Calculated properties

Formula & Symmetry & System & Theory & Remark & Result \\
\hline
trigonal In$_3$GaAl$_2$N$_6$ & P3m1 & +1.2% biaxial strain in the (11-20) plane & GGA-PBEsol & - & lattice parameter a 3.347 Å; cell parameter along the c axis 16.59 Å; ρ 5.759 g cm⁻³; average nearest-neighbour interatomic distance 1.987 Å; distance from gallium to the closest atom in its first coordination shell 1.935 Å; d$_{max}$ from Ga to its first coordination shell 2.031 Å \\
hexagonal RhCo & P$\bar{6}$m2 & +3% biaxial strain in the (0001) plane & GGA-PBEsol & - & lattice parameter a 2.698 Å; cell parameter along the c axis 4.066 Å; ρ 10.49 g cm⁻³; average nearest-neighbour interatomic distance 2.561 Å; distance from cobalt to the closest atom in its first coordination shell 2.561 Å; d$_{max}$ from Co to its first coordination shell 2.698 Å \\
rhombohedral PbSiP$_2$ & R3m & at 4 GPa & PBE+D3(BJ) & doubtful: the k-mesh, or the interpolation on it, may be too coarse & lattice parameter a 3.599 Å; cell parameter along the c axis 24.25 Å; ρ 5.444 g cm⁻³; average nearest-neighbour interatomic distance 2.323 Å; distance from lead to the closest atom in its first coordination shell 2.632 Å; d$_{max}$ from Pb to its first coordination shell 2.632 Å \\
tetragonal SnPbSeTe & P4/mmm & -1.5% uniaxial strain along [001] & GGA-PBEsol & - & lattice parameter a 4.387 Å; cell parameter along the c axis 6.138 Å; ρ 7.486 g cm⁻³; average nearest-neighbour interatomic distance 3.069 Å; distance from lead to the closest atom in its first coordination shell 3.069 Å; d$_{max}$ from Pb to its first coordination shell 3.102 Å \\